{"formula": "Al5Bi2Se8Br5", "sg": "P3m1, trigonal", "xc": "r²SCAN+D4", "volume [Å3/atom]": 28.4}